{"compound": "PbSc2Te3Se", "space_group": "Pnma", "method": "r2SCAN meta-GGA", "mass per unit volume [g/cm³]": 6.12, "formation energy ΔE_cp relative to the most competing phases [meV/atom]": 72, "cohesive energy per atom [eV per atom]": 4.11}
{"compound": "CaPt2SnO6", "space_group": "P2/m", "system": "temperature: 300, mass of: Pt, mass: 48.0", "method": "Boltzmann equation in the hybrid HSE06, with Pt's mass set to 48", "HSE06 Boltzmann-transport mean phonon thermal conductivity at room temperature with mass substitution on one element [W/(m K)]": 28.68, "maximum directional κ_lat at room temperature from the phonon BTE with HSE06 force constants and an artificial mass for one element [W/(m K)]": 34.55, "smallest principal value of the HSE06 BTE lattice thermal conductivity tensor at room temperature with the mass of one element artificially altered [W/(m K)]": 22.12, "lattice thermal conductivity anisotropy ratio κ_max/κ_min at room temperature (BTE, HSE06, one element's mass changed)": 1.56, "HSE06-BTE mean phonon thermal conductivity κ_ph at room temperature with no isotope disorder and the mass of one element substituted [W/(m K)]": 29.22, "mean relative phonon linewidth at room temperature (BTE, HSE06, one element's mass changed) [%]": 0.94}
{"compound": "Ni6CrO8", "space_group": "Cmmm", "method": "r2SCAN+U+rVV10", "mass per unit volume [g/cm³]": 6.21, "formation energy ΔE_cp relative to the most competing phases [meV/atom]": 40}
{"compound": "LiBiSe2", "space_group": "Fd-3m", "method": "r2SCAN meta-GGA", "remark": "without LO-TO splitting", "maximum zone-center phonon frequency (no LO-TO splitting) [cm^-1]": 217}
{"compound": "GaAl2BO6", "space_group": "Pnma", "method": "r2SCAN meta-GGA", "cell volume per atom [Å3/atom]": 8.6}
{"compound": "NaTa3Ir3CuSnGeSb2", "space_group": "R3m", "system": "(0001) face", "method": "r2SCAN meta-GGA", "remark": "may be polar", "surface formation energy [J m⁻²]": 0.64}
{"compound": "Co3Ge4Si3", "space_group": "Im-3m", "system": "(321) face, no spin", "method": "r2SCAN meta-GGA", "vacuum work function [eV]": 4.70}
{"compound": "Cs2MnWN4", "space_group": "Cm", "method": "r2SCAN meta-GGA", "remark": "the magnetic order is undecided", "net magnetic moment μ [μB per atom]": 0.00}
{"compound": "K2Ba2TeO6", "space_group": "C2/c", "system": "(111) surface", "method": "r2SCAN meta-GGA", "surface formation energy [J m⁻²]": 0.61}
{"compound": "CoNi4Be8", "space_group": "R-3m", "method": "PBEsol, Reuss's bound at 300 K", "Reuss-averaged bulk modulus at room temperature (PBEsol) [GPa]": 169.8}
{"compound": "Pb3Sn2", "space_group": "Cmcm", "method": "GGA-PBEsol", "net magnetic moment μ [μB per atom]": 0.00}
{"compound": "tetragonal germania", "method": "r2SCAN meta-GGA", "mass per unit volume [g/cm³]": 6.22, "formation energy ΔE_cp relative to the most competing phases [meV/atom]": -472, "cohesive energy per atom [eV per atom]": 5.00, "observed": "density 6.239 g/cm³ (α, tetragonal, 293 K), cohesive energy 340.9 kcal/mol (rutile)"}
{"compound": "HgBr2", "space_group": "Pa-3", "method": "r2SCAN+rVV10", "mass per unit volume [g/cm³]": 7.22, "cohesive energy per atom [eV per atom]": 1.68, "observed": "HgBr2 (Cmc21): cohesive energy 1.57 eV per atom (heats of formation); HgBr2 (rhombic, Cmc21): density 6.05 g/cm³"}
{"compound": "BaAu2Bi2", "space_group": "I4/mmm", "system": "(112) face", "method": "r2SCAN+rVV10", "surface formation energy [J m⁻²]": 0.55}
{"compound": "BeBON", "space_group": "P-6m2", "method": "r2SCAN+rVV10", "net magnetic moment μ [μB per atom]": 0.00}
{"compound": "CoNi2Cu", "space_group": "P4/mmm", "method": "GGA-PBEsol", "phonon-limited electrical resistivity at room temperature in the lowest-resistivity direction [μΩ cm]": 2.65, "mean current spin polarization ⟨P⟩ (e-ph scattering only) [%]": 88, "unsigned mean current spin polarisation with phonon scattering alone [%]": 88, "maximum spin polarization of the phonon-limited current over all directions [%]": 89}